We ran diffusion Monte Carlo on cohesion (with LDA's fixed nodes) on silicon monobromide (SiBr) (P-3m1) and found that its cohesive energy by diffusion Monte Carlo is 3.58 eV per atom.

We ran diffusion Monte Carlo on cohesion (with LDA's fixed nodes) on antimony mononitride (SbN) (Pca2_1) and found that its cohesive energy by diffusion Monte Carlo is 3.42 eV per atom.